Simulation summary

We ran r²SCAN+rVV10 on the reaction B-N + HBr → B-Br + H-N of one molecule with one B-N bond in non-crystalline SiBCN with 8 atom % H (represented by Si₂₈B₂₄N₅₄C₈H₁₀) (at one 1.44 Å bond picked as typical, with the attacked B bonded to 2 N and 1 C, and the leaving N to 2 B and 1 Si at angles of 98° and 129° to the bond, in the product) (remark: the glass is a bond-switching model; the attacked bond doesn't fully break) and found that its net Bader charge of the boron atom under attack is 2.04 e, its AIM charge on the departing nitrogen atom is -1.97 e, its partial charge (Bader) on the molecule's Br is -0.58 e and its partial charge (Bader) on the transferred H is 0.42 e.